Computed values

When Cr_Al in beta-Al2TiO5 (space group Cmcm) (8.33% Cr) is calculated with DFT (r2SCAN), the theoretical widest band gap in the vicinity of the Fermi level is 1.921 eV and the theoretical ε(lowest unoccupied) − ε(highest occupied) is 1.921 eV. We ran DFT (r2SCAN) on Sc5GaN6(010) (space group C2/m) (14.1 Å film) and found that its electron affinity χ is 2.64 eV. We ran MS-B86bl on Nb5Pt4Cu (space group P4/mmm) and found that its N(E) within ~0.4 eV of E_F is 0.703 states/eV per atom. When a (010)-oriented film of CaMg5Sn6 (about 14 Å thick ({110} on the underlying tetragonal axes), with Zn for the outermost Mg) is calculated with DFT-PBEsol (remark: doubtful), the N(E) within ~0.2 eV of E_F is 0.420 states/eV per atom. We ran SevenNet-0 (machine-learned potential) on Sn_Y in YAlO3 (space group Pnma) (1 in 8) and found that its ΔE_sub is 6.33 eV. We ran optB86b-vdW on Hf2VPt(110) (space group P4/mmm) (9.2 Å film) and found that its N(E) within ~0.2 eV of E_F is 1.179 states/eV per atom, its spin polarization around the Fermi energy is 3.32 % and its largest atomic spin magnetic moment is 1.808 μ_B. When W substituting for Sc in 2H-ScCuO2 (space group P63/mmc) (12.5% W) is calculated with DFT-PBEsol, the total spin moment per cell is 3.002 μ_B and the largest atomic spin magnetic moment is 1.939 μ_B. We ran OFR2 on ordered Mo0.75W0.25Te2 (space group Pm) (remark: doubtful: it includes the strain energy of another functional's geometry) and found that its mixing enthalpy with respect to P21/m MoTe2 and P21/m WTe2 is -0.069 meV atom⁻¹. We ran MACE-MPA-0 (machine-learned potential) on Pb_Mo in TiMo2AlC2 MAX phase (1 in 16) and found that its ΔE_sub is 4.02 eV. When Cu substituting for As in Ag3AsS4 (space group Pmn21) (1 in 4) is calculated with hybrid DFT (HSE06), the theoretical widest band gap in the vicinity of the Fermi level is 0.915 eV and the theoretical ε(lowest unoccupied) − ε(highest occupied) is 0.000 eV. When HCoOCl(11-20) (space group P6_3mc) (8.2 Å film) is calculated with HISS, the theoretical band gap E_g is 5.60 eV. We ran MACE-MPA-0 (machine-learned potential) on TaCo2Ni(0001) (space group R-3m) (18.5 Å film) and found that its specific surface energy is 2.71 J/m^2.